DFT results

Formula, Symmetry, Theory, Modulus of rigidity (G) [GPa], Modulus of elasticity in tension [GPa]
rhombohedral Fe2MoO6, "R3m, rhombohedral", DFT (r2SCAN), 35, 93